compound & system & method & d$_{min}$(Al-Ru) [Å] & Bader charge on the aluminum solute [e] & expansion normal to the boundary relative to the clean boundary [Å] \\
\hline
Al at the Σ7 (21-30)[0001] symmetric tilt grain boundary in hcp Ru & substituting for Ru, 1.64 solute atoms per nm² & r2SCAN meta-GGA & 2.66 & 1.71 & 0.03 \\